According to evGW@r2SCAN, SiBr2Cl in C2/m has a calculated Eg^dir of 7.769 eV. At the DD-r2SCANH level, Sr3PtO4 in I4/mmm (on the lattice of Ba3PtO4) shows a calculated Eg^dir of 4.215 eV. According to HISS, AcF2I in P-3m1 (-1.6% uniaxial strain along [1-100]) has a calculated Eg^dir of 5.748 eV. According to HSE06, elpasolite Cs2NaYF6 has a calculated Eg^dir of 9.130 eV. At the DD-RSH-CAM level, ZnCN2 in I-42d shows a calculated Eg^dir of 6.686 eV. According to HISS+SOC, CsRbCa2AsSb in P4mm has a calculated Eg^dir of 2.273 eV. At the HSE06 level, Tl3VO4 in Imm2 shows a calculated Eg^dir of 3.592 eV. Measurements on ZnGeP2 (I-42d) find a smallest direct gap of 2.37 eV (chalcopyrite, 300 K, A transition, pseudodirect material). At the evGW@r2SCAN level, chalcopyrite ZnGeP2 shows a calculated Eg^dir of 2.093 eV. According to HSE12s, BaPbF6 in R-3 (+6.75% shear strain between [1-100] and [0001]) has a calculated Eg^dir of 5.977 eV. When unstrained Cu3AsSe4 (I-42m) is measured, the band gap is 0.88 eV (298 K). According to HSE06, Cu3AsSe4 in I-42m (+0.8% uniaxial strain along [001]) (remark: doubtful) has a calculated Eg^dir of 0.393 eV. According to DD-PBE0+SOC, GePtS2Se2 in Imm2 has a calculated Eg^dir of 1.023 eV. At the HSE06+D3(BJ) level, As4S5 in P21 (on the lattice of P4S5) shows a calculated Eg^dir of 2.478 eV. According to HSEsol, K2ThBr6 in P-31m (-1% uniaxial strain along [11-20]) has a calculated Eg^dir of 5.591 eV. At the N12-SX level, AgBSe2 in Cc (at 8 GPa) shows a calculated Eg^dir of 0.839 eV. Experimentally, YCuOSe (P4/nmm) at ambient pressure has an optical gap of 2.58 eV (polycrystal, bulk). At the AM05 level, YCuOSe in P4/nmm (at 5 GPa) shows a calculated Eg^dir of 1.582 eV. According to LDA, LiMgH3 in R3c (+2.25% shear strain between [11-20] and [1-100]) has a calculated Eg^dir of 3.994 eV. According to GW (G0W0 from HSE06), NBrCl in P-1 (+1.6% biaxial strain in the (100) plane) has a calculated Eg^dir of 5.083 eV. At the DD-r2SCANH level, Mg3STe2 in P-3m1 shows a calculated Eg^dir of 2.589 eV. Experiment gives ZnS (8H, P63mc) at ambient pressure a band gap of 3.83 eV. According to HSE06, 8H-ZnS in P63mc (at 12 GPa) has a calculated Eg^dir of 3.962 eV. At the HSE06 level, Li2CdSiSe2STe in Cm shows a calculated Eg^dir of 2.780 eV. At the mTASK level, Pb3SnSe3Te in R3m (-1% biaxial strain in the (0001) plane) shows a calculated Eg^dir of 1.201 eV. At the HSE06 level, CsHF in C2/m (+1.5% uniaxial strain along [100], other dimensions held) shows a calculated Eg^dir of 7.358 eV. According to HSE06, BeMgCd2Te4 in P-42m (-0.8% biaxial strain in the (001) plane) has a calculated Eg^dir of 2.343 eV. When CaF2 (fluorite, Fm-3m) is measured, the smallest direct gap is 11.7 eV (single crystal, Γ15-Γ1 interband transition, above exciton peak, reflection spectra). At the HSE06 level, CaF2 in Pnma shows a calculated Eg^dir of 9.970 eV.